## Mg0.1875Zn0.8125Se/germanium heterostructure, strained to Ge (110)
HSE06 with spin–orbit coupling results
remark: this method failed a lab check: barrier for electrons
conduction band discontinuity ΔEc (positive if higher in the second layer): -0.0936 eV

## rock salt lanthanum monoxide
DFT (r2SCAN) results
mass density: 7.54 g/cm^3
decomposition energy (negative if stable): 13 meV/atom
cohesive energy of the solid: 6.44 eV per atom
electronic DOS g(EF): 0.52 per eV per atom

## Cu3Au(111)/polar orthorhombic hafnia-type zirconia(100)
r²SCAN+rVV10 with HSE06 band edges results
barrier height ΦBn: 1.51 eV

## beryllium selenide (110) deposited on copper gallium sulfide (110)
r²SCAN+rVV10 with HSE06 band edges results
valence band discontinuity ΔEv (positive if higher in the film): -0.475 eV
conduction band discontinuity ΔEc (positive if higher in the film): 0.677 eV